Simulation summary

compound  symmetry  theory  result
AgPt  P4/nmm, no. 129  HSE12  density of states within about 0.2 eV of the Fermi energy 0.358 states/eV per atom; mean Fermi velocity ⟨v_F⟩ 9.504 10⁵ m/s
Zr₂CN  Pmma, no. 51  r2SCAN  density of states within about 0.2 eV of the Fermi energy 0.370 states/eV per atom
SnHf₃CGe₃  P3m1, no. 156  HSE06  density of states within about 0.2 eV of the Fermi energy 0.096 states/eV per atom
MgSn₂  C2/m, no. 12  r2SCAN  density of states within about 0.2 eV of the Fermi energy 0.494 states/eV per atom; mean Fermi velocity ⟨v_F⟩ 11.21 10⁵ m/s; direction-averaged ω_p 9.463 eV; bulk resistivity × MFP, directional mean 7.636 10⁻¹⁶ Ω m²